DFT results

[PET-OMAD-S (machine-learned potential)] Cu2CdSiSe4 [I-4], (001) in-plane biaxial strain of +2.4%: volume = 22.3 Å³ per atom